At the r2SCAN+D3(BJ) level, a neutral vacancy on the Se sublattice (V_{Se}) (site 3 of 6) in HfTaSe3Te (No. 6) (supercell size: 24 atoms) shows a mean radial displacement of the defect's first coordination shell (positive outward) of 0.359 Å and a maximum host-atom displacement Δr_max of 0.482 Å.
At the r²SCAN level, a neutral La vacancy in LaIr3B2 (P6/mmm) (36-atom cell) shows a mean radial displacement of the defect's first coordination shell (positive outward) of -0.038 Å and a maximum host-atom displacement Δr_max of 0.395 Å.
At the GGA-PBEsol level, a neutral vacancy on the Zn sublattice (V_{Zn}) (site 5 of 5) in MgZn5O6 (No. 156) (supercell size: 36 atoms) shows a mean radial displacement of the defect's first coordination shell (positive outward) of 0.238 Å and a maximum host-atom displacement Δr_max of 0.241 Å.
According to GGA-PBE, a neutral vacancy on the Cs sublattice (V_{Cs}) in perovskite CsCdF3 (supercell size: 40 atoms) has a mean radial displacement of the defect's first coordination shell (positive outward) of 0.105 Å and a maximum host-atom displacement Δr_max of 0.105 Å.
At the GGA-PBEsol level, a neutral vacancy on the As sublattice (V_{As}) (site 1 of 2) in In3As2Sb (No. 156) (supercell size: 24 atoms) shows a mean radial displacement of the defect's first coordination shell (positive outward) of -0.349 Å and a maximum host-atom displacement Δr_max of 1.163 Å.
At the PBE+D3(BJ) level, neutral antisite S on the Sb sublattice (S_{Sb}) (next to 2 S and 4 Te) in ordered Sb2S1.5Te1.5 (No. 1) (supercell size: 40 atoms) shows a mean radial displacement of the defect's first coordination shell (positive outward) of 0.044 Å and a maximum host-atom displacement Δr_max of 0.415 Å.
According to GGA-PBE, a neutral vacancy on the Si sublattice (V_{Si}) in SiC (No. 119) (biaxial ε∥ = +1% on (001), 32 atoms/cell) has a mean radial displacement of the defect's first coordination shell (positive outward) of 0.194 Å and a maximum host-atom displacement Δr_max of 0.194 Å.
According to GGA-PBEsol, neutral antisite Ge on the Hf sublattice (Ge_{Hf}) (6-fold site) in HfGe2N4 (No. 160) (supercell size: 28 atoms) has a mean radial displacement of the defect's first coordination shell (positive outward) of -0.114 Å and a maximum host-atom displacement Δr_max of 0.124 Å.
At the LDA level, a neutral W-on-Mo antisite in WMoB4 (R3m) (24-atom cell) shows a mean radial displacement of the defect's first coordination shell (positive outward) of 0.000 Å and a maximum host-atom displacement Δr_max of 0.004 Å.
According to GGA-PBEsol, neutral antisite Nb on the Co sublattice (Nb_{Co}) in NbCo2 (No. 227) (supercell size: 24 atoms) has a mean radial displacement of the defect's first coordination shell (positive outward) of 0.036 Å and a maximum host-atom displacement Δr_max of 0.113 Å.
According to PBE+D3(BJ), neutral antisite W on the Mo sublattice (W_{Mo}) (site 1 of 2) in NbWMo2S8 (No. 156) (supercell size: 36 atoms) has a mean radial displacement of the defect's first coordination shell (positive outward) of 0.000 Å and a maximum host-atom displacement Δr_max of 0.007 Å.
According to GGA-PBEsol, neutral antisite Cd on the Sn sublattice (Cd_{Sn}) in Na2CdSn (No. 194) (supercell size: 32 atoms) has a mean radial displacement of the defect's first coordination shell (positive outward) of -0.037 Å and a maximum host-atom displacement Δr_max of 0.037 Å.
At the GGA-PBEsol level, a neutral Cs-on-Rb antisite in Cs2RbI3 (I4/mmm) (30-atom cell) shows a mean radial displacement of the defect's first coordination shell (positive outward) of 0.086 Å and a maximum host-atom displacement Δr_max of 0.098 Å.
According to GGA-PBEsol, a neutral vacancy on the La sublattice (V_{La}) in LaCeO3 (No. 156) (supercell size: 30 atoms) has a mean radial displacement of the defect's first coordination shell (positive outward) of 0.358 Å and a maximum host-atom displacement Δr_max of 0.782 Å.
At the r²SCAN level, a neutral vacancy on the Cd sublattice (V_{Cd}) in ordered Cd0.5Hg0.5S0.5Se0.5 (No. 160) (supercell size: 28 atoms) shows a mean radial displacement of the defect's first coordination shell (positive outward) of -0.227 Å and a maximum host-atom displacement Δr_max of 0.239 Å.
According to GGA-PBE, a neutral Ga-on-P antisite (site 2 of 3) in Ga6P3As2Sb (P3m1) (36-atom cell) has a mean radial displacement of the defect's first coordination shell (positive outward) of 0.021 Å and a maximum host-atom displacement Δr_max of 0.042 Å.